Calculated properties

compound; system; method; remark; result
rutile-structured TiO2 with 1 indium substituted for titanium and 1 interstitially incorporated lithium per 16 formula units; lowest-energy configuration in the search, zero-stress geometry, symmetry P1, a ≤ b along the parent rutile axes; r2SCAN+rVV10; "not checked against measurements; the rutile cell can't hold a distortion that may lower it; undoped rutile TiO2 comes out much too soft; includes local shifts around the defects"; "average a-axis polar displacement of titanium atoms 0.013 Å; mean polar off-centring of titanium along the b axis 0.023 Å; average Ti polar off-centering along c 0.016 Å; ionic polarization calculated from formal charges 5.1 μC/cm2"
rutile-structured TiO2 with W-for-Ti and N-for-O substitutions (1 and 2, respectively, per 16-f.u. supercell); lowest-energy configuration found, zero stress, Fmm2, ideal rutile axes a ≤ b; r2SCAN+rVV10; "not checked against measurements; undoped rutile TiO2 comes out much too soft; includes local shifts around the defects"; "average a-axis polar displacement of titanium atoms 0.000 Å; mean polar off-centring of titanium along the b axis 0.000 Å; average Ti polar off-centering along c 0.049 Å"